{"formula": "Sr4Fe4O11", "sg": "#65", "xc": "r2SCAN", "calculated direct band gap [eV]": 1.14}
{"formula": "PbBiSbTe4", "sg": "#166", "xc": "HSE06", "calculated direct band gap [eV]": 0.94}
{"formula": "As2SeS2", "sg": "Cm", "xc": "r²SCAN+rVV10", "calculated direct band gap [eV]": 1.83}
{"formula": "Na3Cr2Ti3O10", "sg": "#10", "xc": "r²SCAN+U", "calculated direct band gap [eV]": 1.87}
{"formula": "bismuth oxysulphide", "sg": "#64", "xc": "HSE06", "calculated direct band gap [eV]": 1.96}
{"formula": "KAlH4", "sg": "I41/a", "xc": "r2SCAN", "calculated direct band gap [eV]": 5.43}
{"formula": "Li2Cu2O3", "sg": "#15", "xc": "r2SCAN", "calculated direct band gap [eV]": 1.02}
{"formula": "Ag2HgSI2", "sg": "Cmc21", "xc": "HSE06", "calculated direct band gap [eV]": 2.38}
{"formula": "Na2GeTeO6", "sg": "#14", "xc": "HSE06", "calculated direct band gap [eV]": 2.76}
{"formula": "P2NH2S3", "sg": "P1", "xc": "r²SCAN+D4", "calculated direct band gap [eV]": 3.14}
{"formula": "LaSbOTe2", "sg": "#166", "xc": "HSE06", "calculated direct band gap [eV]": 1.31}
{"formula": "alpha-zirconium nitride bromide", "xc": "HSE06", "calculated direct band gap [eV]": 2.86}